{"formula": "cleavage of Si2H6* to 2 SiH3* on Ni/Si-terminated NiSi(111) at 1.7 CH2CHCH2 nm⁻² precoverage", "case": "1.16 nm² cell", "xc": "RPBE//rev-vdW-DF2", "remark": "the saddle has no imaginary mode on a rigid slab; the surface itself rearranges; an earlier saddle may be higher; it binds differently on the clean surface", "change in transition-state energy from the clean surface, with both energies relative to the gas [eV]": -0.34}
{"formula": "α-cristobalite SiO2(101) surface with a single-silanol density of 4.9 nm⁻²", "case": "reaction O-Ga(NMe2)2* + H → O-Ga(NMe2)* + HNMe2 (ligand's removal by a hydrogen atom; following O-H* + Ga(NMe2)3 → O-Ga(NMe2)2* + HNMe2; the grafted Ga is bonded to one O and one OH of the surface), 1.63 nm² cell", "xc": "ωB97M-V//r2SCAN+rVV10 with a CCSD(T) cluster correction", "remark": "not checked against measurements; the saddle may be that of another motion", "forward reaction barrier from the adsorbed state [eV]": 0.13, "transition-state energy relative to the separated reactants [eV]": 0.13, "energy barrier of the reverse surface reaction, from adsorbed products [eV]": 1.73, "effective energy barrier including the desorption step (largest climb from any state to any later state) [eV]": 0.99}
{"formula": "Ge-Ge bond scission of the Ge model cluster GeH(OH)2-GeH3 by F⁻ in the presence of NH4⁺ in water", "case": "3 further explicit waters, etchant at 1 mol/L, its parts already together, direct path with no adduct", "xc": "LC-ωPBE-D3(BJ)/SMD//B3LYP-D4", "remark": "this method missed its lab check; ωB97M-V's barriers for Ge and SiGe are far above those from measured etch rates", "activation free energy at 25 °C (largest rise from the reactants or any earlier minimum) [kJ mol⁻¹]": 138.2, "decadic logarithm of the Eyring–Polanyi rate per bond in s⁻¹ at 25 °C with the pre-formed etchant complex at 1 mol dm⁻³": -11.4}
{"formula": "gas-phase dissociative electron attachment e⁻ + S(OH)(OtBu) → S(OtBu)⁻ + OH", "xc": "PBE0-D3(BJ)//ωB97X-D3(BJ)", "remark": "not checked against measurements", "0 K thermochemical limit for the reaction [eV]": 1.52}
{"formula": "thermal ALD process for Mo2N with a MoF5 dose, then a N2H4 dose, on Mo/N-terminated β-Mo2N(001)", "case": "doses: 10 Pa for 2 s then 100 Pa for 10 s, with 5 s purges", "xc": "a mean-field microkinetic model on r2SCAN+rVV10//rev-vdW-DF2 (worse than guessing on published processes)", "remark": "this model missed its lab check; the model lacks some of a nitride's states, so a lack of growth may be false; growth from the precursor alone may be false; saturation is unsure, as dense layers rebuild the surface; no growth of Mo2N; that may be false, as this functional puts deposition too far uphill; the outcome rests on a by-product's vapour pressure, which is very unsure", "net per-cycle Mo growth at 300 °C [atoms/nm²]": 0.00, "net per-cycle N growth at 300 °C [atoms/nm²]": 0.00}
{"formula": "Si0.5Ge0.5(100)-(2×1), with one H on each dimer atom", "case": "etch step (*Si)GeH3 + H(g) → *Si• + GeH4(g) (H• breaking the last Ge-Si back bond, from the Ge side; once the site has reacted with 2 H2), at a site with one Ge that starts bonded to H at 1.53, H at 1.53, H at 1.54 and Si at 2.40 Å, whose 2.40 Å bond breaks, 1.22 nm² cell", "xc": "r2SCAN+rVV10", "remark": "not checked against measurements; may include the relief of strain in an etched pit; one random arrangement of the alloy", "energy of reaction for infinitely separated reactants and products [eV]": -1.35, "energy of the adsorbed products relative to the separated reactants [eV]": -1.60, "energy required to desorb the volatile reaction product [eV]": 0.25}
{"formula": "W2C", "sg": "P-31m", "case": "O migration by the interstitial mechanism, at the highest saddle for diffusion within the (001) plane, O next to 6 W and 2 C", "xc": "r2SCAN", "remark": "rough, from a coarse k-mesh", "defect relaxation volume [Å^3]": 6.9}
{"formula": "amorphous Ga-Zn-O with Ga:Zn = 1:2", "case": "Zn atom (bonded to 4 O at 1.94 to 2.02 Å), defect-free, quenched sample 3", "xc": "r2SCAN", "remark": "such values missed their lab check; a learned potential made the glass; the sign means little, as η is near 1", "zinc-67 quadrupolar coupling C_Q [MHz]": -19.6, "quadrupole asymmetry parameter η": 0.94}
{"formula": "Co(tmeda)Cl2 adsorbed on Co/Si-terminated CoSi(100) precovered with 5.1 CH3 per nm²", "case": "1.56 nm² cell, tmeda: tetramethylethylenediamine", "xc": "rev-vdW-DF2", "longest Co-Cl bond length in the adsorbate [Å]": 2.28}
{"formula": "beta-Ga2O3", "sg": "C2/m, No. 12", "case": "Fe–Ca defect pair (Fe(Ga)–Ca(Ga)), in its lowest form at each charge", "xc": "HSE06", "remark": "the supercell may bias an open shell's anisotropy; not checked against measurements", "lowest principal elastic dipole moment at charge 0 (positive sign: defect expands the lattice) [eV]": 8.8, "intermediate principal elastic dipole component, charge 0 (sign convention: positive = expansive) [eV]": 13.2, "highest principal component of the elastic dipole tensor, P_max (charge state 0, positive for expansion of the host) [eV]": 14.8}
{"formula": "reaction Ir(MeCp)(chd)* → Ir(cyclo[C(CH2)CHCHCHCH])(chd)* + H* on Ir(100)", "case": "chd: 1,3-cyclohexadiene", "xc": "r2SCAN+rVV10//rev-vdW-DF2", "remark": "the same calculation in rev-vdW-DF2 missed its lab check", "transition-state energy relative to the gas-phase reactant [eV]": -4.48}
{"formula": "single Ni adatom on bare C54-TiSi2(001)", "case": "including any reaction with the surface", "xc": "RPBE", "remark": "the same calculation in r2SCAN+rVV10 missed its lab check; may include a change of the surface itself; it reacts with the surface, and a lower structure may well be missing; the thin slab distorts; the surface is metastable, as it has a lower form", "−E_ads, relative to the free atom (positive for stable adsorption) [eV]": 4.70}
{"formula": "amorphous In-Zn-O with In:Zn = 1:2", "case": "Zn atom (bonded to 4 O; 3.94 Å from the defect) at an O vacancy (charge 0; the missing O was bonded to 1 In and 3 Zn; nearest metals Zn at 1.5 Å, Zn at 1.7 Å, Zn at 1.8 Å, In at 2.8 Å and In at 2.9 Å)", "xc": "HSE06 on r2SCAN geometries", "remark": "such values missed their lab check; a learned potential made the glass", "zinc-67 quadrupolar coupling C_Q [MHz]": 23.0}
{"formula": "SiH(NMe2)3 adsorbed on bare bixbyite In2O3(111)", "case": "coverage 0.56 per nm², reacted: split into SiC6H18N3 (on In and O) and H (on O), 1 Si-H bond opened", "xc": "RPBE-D3//r2SCAN+rVV10", "remark": "not checked against measurements; electrons probably enter the slab's conduction band, so it's sensitive to the cell and method; other products may be lower", "energy of reactive adsorption from the gas phase, negative for exothermic adsorption [eV]": -3.62}
{"formula": "aqueous oxidation of the Si-Si bond of SiH(OSiH3)(SiH3)-SiH3 (a cluster model of silicon's native oxide) by ClO⁻", "case": "3 further explicit waters, etchant at 1 mol/L, a second alternative to the lowest path found, multistep oxidation", "xc": "LC-ωPBE-D3(BJ)/SMD//B3LYP-D4", "remark": "this method missed its lab check; only the oxidant's O transfer was searched, and its Cl transfer may be much faster", "activation free energy at 25 °C (largest rise from the reactants or any earlier minimum) [kJ mol⁻¹]": 66.8}
{"formula": "alpha-GaN", "case": "interstitial Ta, charge +3, no free-carrier scattering, 1e20 defects/cm³, averaged over directions", "xc": "r2SCAN + T-matrix and Boltzmann transport", "remark": "this method missed its lab check on dopants that give free carriers; the defect's scattering is probably a little low", "κL (300 K, massless defect, IFC perturbation only) [W/m·K]": 54.0}
{"formula": "B on a Si site at the Si-terminated NiSi2(111)/N-terminated TiN(111) coincidence interface", "case": "one solute atom per 0.88 nm², matched at 7:12 surface cells, rotated by 10.9°, TiN strained by -2.8% and -2.8%", "xc": "r2SCAN", "remark": "not checked against measurements; an idealized interface, with no sites tried inside the TiN; the conductor would break within itself first; the fracture surfaces are metastable", "bulk-to-surface segregation energy (substitutional in NiSi2 to the TiN fracture face, negative when the surface is preferred) [eV]": -2.20}
{"formula": "HfH(NH2)Cl2* → HfHCl2* + NH2* on Hf/N-terminated HfN(100)", "xc": "harmonic transition-state theory on rev-vdW-DF2", "remark": "this method missed its lab check on barriers", "200 °C forward rate constant, log10(k/s⁻¹)": -3.7, "300 °C forward rate constant, log10(k/s⁻¹)": -0.8, "400 °C forward rate constant, log10(k/s⁻¹)": 1.3, "300 °C reverse rate constant per site at unit coverages, log10(k/s⁻¹)": 10.0}
{"formula": "hydroxylated (-111) surface of monoclinic HfO2 with 2.3 terminal OH/nm² and 2.3 bridging OH/nm²", "case": "band of the Hf-O stretch of OH bonded to two Hf (one mode per cell) at the reacting site before the step O-MoF5* + H2O → O-MoF4(OH)* + HF (earlier: MoF6 binds at O-H and loses F as HF), 1.3 nm² cell", "xc": "rev-vdW-DF2", "remark": "such values missed their lab check in r2SCAN+rVV10; other bonds also changed, which the equation doesn't show; less sure, as it couples to atoms that were held", "ω_harm [cm⁻¹]": 518}
{"formula": "NbN", "sg": "P-6m2, No. 187", "case": "solute Ni atoms, rich limits set by the pure elements or spontaneous vacancies, ignoring other compounds", "xc": "r2SCAN", "remark": "this method missed its lab check", "equilibrium activation energy Q for diffusion via Nb vacancies in the Nb-rich limit, measured from its lowest-energy site [eV]": 5.52, "Q (V_N mechanism, equilibrium, Nb-rich, from the most stable site) [eV]": 5.16, "Q (V_Nb mechanism, equilibrium, N-rich, from the most stable site) [eV]": 2.86, "equilibrium activation energy Q for diffusion via N vacancies in the N-rich limit, measured from its lowest-energy site [eV]": 13.14}
{"formula": "initially bare Ag(111), after adsorbing 1.2 Br per nm²", "case": "0.86 nm² cell", "xc": "r2SCAN+rVV10", "back-bond scission count per cell": 0}
{"formula": "a single Co adatom on monolayer 1T-HfSe2", "xc": "transition-state theory on rev-vdW-DF2 with r2SCAN+rVV10's prefactor", "remark": "the same calculation in r2SCAN+rVV10 missed its lab check on barriers; functionals disagree on its spin", "rate constant k_hop(25 °C) per path, easiest direction [s⁻¹]": 0.0027, "rate constant k_hop(100 °C) per path, easiest direction [s⁻¹]": 3.1, "rate constant k_hop(250 °C) per path, easiest direction [s⁻¹]": 9700, "rate constant k_hop(400 °C) per path, easiest direction [s⁻¹]": 840000}
{"formula": "Ni monomer at a close-packed step on Rh(100)", "xc": "transition-state theory on r2SCAN+rVV10 with PBEsol's prefactor", "remark": "this method missed its lab check on barriers; the program warned about an electronic state; the slab's magnetism may be an artefact", "single-path hop rate of a step-attached adatom along the step foot at 25 °C [s⁻¹]": 27, "single-path hop rate of a step-attached adatom along the step foot at 100 °C [s⁻¹]": 5200, "single-path hop rate of a step-attached adatom along the step foot at 250 °C [s⁻¹]": 2.1e+06, "single-path hop rate of a step-attached adatom along the step foot at 400 °C [s⁻¹]": 5.9e+07}
{"formula": "Cu", "sg": "Fm-3m, No. 225", "case": "periodically ordered alloy containing 1 Be_Cu per 16 Cu lattice sites, neutral Cu15Be cell of symmetry Im-3m, in tension along [110], other stresses relaxed", "xc": "r2SCAN", "volume strain εV in tension at ε = 1% [%]": 0.3, "volume strain εV in tension at ε = 2.5% [%]": 0.7, "volume strain εV in tension at ε = 5% [%]": 1.1, "volume strain εV in tension at ε = 6.2% [%]": 1.2, "volume strain εV in tension at ε = 7.5% [%]": 1.3, "volume strain εV in tension at ε = 10% [%]": 0.9}
{"formula": "amorphous Al2O3 on an amorphous InGaZnO4 substrate", "case": "Zn atom (bonded to 3 O at 1.85 to 1.99 Å; 3.9 Å from the defect's centre; 0.4 Å into the amorphous InGaZnO4 from the interface) at N on O's site with added H (charge +6; 3.7 Å into the amorphous InGaZnO4 from the interface) in a stack", "xc": "r2SCAN ΔSCF on HSE06 geometries", "remark": "atoms' shifts narrowly missed their lab check; one small model of the interface; includes a wider rearrangement of the stack; an unsure alignment; atoms move off their sites", "ΔBE (Zn 2p, same atom, with defect minus without) [eV]": 2.28}
{"formula": "amorphous InGaZnO_x (In/Ga/Zn molar ratio 2/3/1)", "case": "Ga atom (bonded to 4 O; 3.13 Å from the defect) at interstitial H (charge -1; as a hydroxyl; nearest metals Zn at 2.3 Å, Ga at 2.5 Å, In at 2.7 Å, In at 3.0 Å and Ga at 3.1 Å)", "xc": "r2SCAN", "remark": "such values missed their lab check; a learned potential made the glass; it may ionize in a larger cell; metals trap two of the electrons, and in HSE06 such forms are almost never as stable as charge +1; includes a lasting rearrangement of the glass", "C_Q(⁷¹Ga) [MHz]": 22.2, "quadrupole asymmetry parameter η": 0.25}
{"formula": "Al/W co-doped orthorhombic Pbcn HfO2 with 12.5% Al and 6.25% W on the cation sites", "case": "stress-free, one quasi-random Hf26Al4W2O64 cell", "xc": "r2SCAN+rVV10", "effective number of nearest neighbors of O": 2.8, "average bond length of O [Å]": 2.034}
{"formula": "β-Si3N4(0001) surface terminated with 6.0 NH2 and 6.0 NH per nm²", "case": "band of the Si-N stretch of NH2 bonded to Si (mixed with the rock of NH2 bonded to Si; one mode per cell) at the reacting site after the step N-MoCl4* + NH3 → N-MoCl3(NH2)* + HCl (earlier: MoCl5 binds at N-H and loses Cl as HCl; one surface proton had also moved), 1.5 nm² cell", "xc": "rev-vdW-DF2", "remark": "not checked against measurements; the product may have lower forms", "IR intensity per cell from the dynamic dipole normal to the surface [km/mol]": 0.1}
{"formula": "N replacing O near the interface of an amorphous HfO2 layer on amorphous InGaZn4O7", "case": "0.2 Å into the amorphous InGaZn4O7 from interface 2, at a site bonded to 2 Hf + 1 Zn", "xc": "HISS", "remark": "one site in one model; includes a wider rearrangement of the stack; not converged with the cell's size; the same calculation in HSE06 missed its lab check", "disproportionation energy U_eff for 2 D^q → D^(q+1) + D^(q−1), q = +4 [eV]": 1.35, "disproportionation energy U_eff for 2 D^q → D^(q+1) + D^(q−1), q = +3 [eV]": 0.78, "disproportionation energy U_eff for 2 D^q → D^(q+1) + D^(q−1), q = +2 [eV]": -0.74}
{"formula": "TiAl", "sg": "P4/mmm, No. 123", "case": "suspended (110)-oriented film, 1.83 nm in thickness,, indices of the four-atom cell, 13 atomic layers, both faces Al-terminated", "xc": "PBEsol on rescaled r2SCAN geometries", "remark": "not checked against measurements", "per-atom excess energy E_exc vs. bulk (0 K, extra atoms vs. Al metal) [eV per atom]": 0.153, "excess energy per unit nominal surface area at 0 K with metallic aluminum as the reference for surplus atoms [J m⁻²]": 1.41}
{"formula": "an intermediate of the gas-phase protolysis Ru(C2H5)Cp(CO)2 + CH3OH → Ru(CH3O)Cp(CO)2 + C2H6", "case": "singlet, in which the incoming O or N is bound to a CO's carbon", "xc": "ωB97X-D3(BJ)", "S − ΣS(free reactants) at 298 K, 1 bar [J/(mol K)]": -161.4, "length of the additional Ru-H bond between the two reactants [Å]": 1.89, "bond order (Mayer) of the additional Ru···H bonding interaction between the reactants": 0.16, "length of the additional C-O bond between the two reactants [Å]": 1.38, "bond order (Mayer) of the additional C···O bonding interaction between the reactants": 0.91, "net charge of the first reactant fragment from Hirshfeld population analysis [e]": 0.02}
{"formula": "initially clean bixbyite Y2O3(111) with 1.5 O atoms per nm² each replaced by 2 Br", "case": "1.94 nm² cell", "xc": "r2SCAN+rVV10", "change in vacuum level on surface modification, aligned to the potential in the slab interior [eV]": 1.04}